Simulation summary

When a neutral silver antisite on the magnesium site (Ag<sub>Mg</sub>) (site 2 of 2) in Cd<sub>3</sub>Ag<sub>3</sub>Mg<sub>2</sub> (space group P-6m2) (24-atom supercell, referenced to the pure elements) is calculated with r2SCAN+D3(BJ) (remark: doubtful: it includes the strain energy of another functional's geometry), the formation energy is 0.40 eV. When a neutral missing iodine atom (V<sub>I</sub>) in MnTlSbI<sub>6</sub> (space group P312) (27-atom supercell, referenced to the pure elements) is calculated with optB88-vdW (remark: doubtful: it includes the strain energy of another functional's geometry), the formation energy is 2.33 eV. When a neutral missing sulfur atom (V<sub>S</sub>) (site 3 of 5) in Pb<sub>5</sub>Mg<sub>2</sub>S<sub>5</sub>Se<sub>2</sub> (space group Cm) (42-atom supercell, referenced to the pure elements) is calculated with DFT (r2SCAN), the formation energy is 2.26 eV. When a neutral missing carbon atom (Va<sub>C</sub>) (next to 1 Nb, 3 Ta and 2 V) in NbTa<sub>2</sub>VC<sub>4</sub> (space group I-4m2) (32-atom supercell, referenced to the pure elements) is calculated with DFT-PBEsol, the formation energy is 0.13 eV. We ran DFT (LDA) on a neutral Bi vacancy in Au2Ag2SnBi (space group I4mm) (30-atom cell, from the pure elements) (remark: doubtful: it includes the strain energy of another functional's geometry) and found that its formation energy is 2.00 eV. When a neutral Ga interstitial in La2IrPt3Ga4 (space group P-4m2) (30-atom cell, from the pure elements) is calculated with r2SCAN+rVV10, the formation energy is 1.67 eV. We ran MACE-MPA-0 (machine-learned potential) on a neutral missing cobalt atom (V<sub>Co</sub>) (site 4 of 4) in Co<sub>12</sub>Hf<sub>2</sub>P<sub>7</sub> (space group P-6) (42-atom supercell, referenced to the pure elements) and found that its formation energy is 0.79 eV. When a neutral missing tellurium atom (V<sub>Te</sub>) (site 1 of 2) in In<sub>5</sub>Te<sub>6</sub> (space group C2/m) (In-rich environment, 33 atoms per supercell) is calculated with SevenNet-l3i5 (machine-learned potential), the formation energy is 0.34 eV. We ran MACE-MPA-0 (machine-learned potential) on a neutral rhenium antisite on the selenium site (site 4 of 4) in Nb2WReSe8 (space group Pmm2) (supercell size: 24 atoms, reference: pure elements) (remark: doubtful: it includes the strain energy of another functional's geometry) and found that its formation energy is 4.92 eV. We ran r2SCAN+D4+SOC on a neutral missing cadmium atom (V<sub>Cd</sub>) in GaCd<sub>2</sub>CuTe<sub>4</sub> (space group I-42m) (32-atom supercell, referenced to the pure elements) (remark: doubtful: it includes the strain energy of another functional's geometry) and found that its formation energy is 1.95 eV. When a neutral native iodine interstitial (I<sub>i</sub>) in PbCa<sub>2</sub>I<sub>6</sub> (space group P-31m) (27-atom supercell, referenced to the pure elements) is calculated with HSE06+D3(BJ) (remark: doubtful: it includes the strain energy of another functional's geometry), the formation energy is 1.29 eV. We ran hybrid DFT (HSE06) on a neutral Sb-on-Bi antisite in SrZnBiSb (space group C2/m) (32-atom cell, from the pure elements) (remark: doubtful: it includes the strain energy of another functional's geometry) and found that its formation energy is -0.15 eV. We ran PET-OMat-S (machine-learned potential) on a neutral Ta-on-Mo antisite in TiTaMo2Co12 (space group P-6m2) (48-atom cell, from the pure elements) and found that its formation energy is -0.66 eV. We ran rVV10 on a neutral missing gold atom (V<sub>Au</sub>) in AuAgS (space group P2<sub>1</sub>/m) (36-atom supercell, referenced to the pure elements) and found that its formation energy is 0.65 eV. We ran DFT-PBEsol on a neutral calcium antisite on the platinum site (Ca<sub>Pt</sub>) in NiPtCa<sub>2</sub>N (space group P4/mmm) (30-atom supercell, referenced to the pure elements) and found that its formation energy is 2.02 eV. When a neutral missing zirconium atom (V<sub>Zr</sub>) in AlCo<sub>2</sub>Zr<sub>2</sub> (space group Immm) (30-atom supercell, referenced to the pure elements) is calculated with DFT (r2SCAN), the formation energy is 3.45 eV.